Calculated properties

180° domain wall on (100) in polar orthorhombic (Pca21) Hf₀.₅Zr₀.₅O₂, with the tetragonal pattern kept and the polar layers in register, cations ordered in planes that alternate along a | r2SCAN+rVV10 | avg. Hf bond length, mid-domain 2.144 Å | avg. Zr bond length, mid-domain 2.159 Å | average length of the bonds formed by Hf at the domain boundary 2.140 Å | average length of the bonds formed by Zr at the domain boundary 2.154 Å | mean Zr bond length at the transition state for domain-wall motion 2.160 Å | mean Hf bond length at the transition state for domain-wall motion 2.158 Å
180° domain wall on (010) in polar orthorhombic (Pca21) HfO₂, with the tetragonal pattern kept and the polar layers in register, at -1% biaxial strain across the polar axis | r2SCAN+rVV10 | avg. Hf bond length, mid-domain 2.134 Å | average length of the bonds formed by Hf at the domain boundary 2.150 Å | mean Hf bond length at the transition state for domain-wall motion 2.174 Å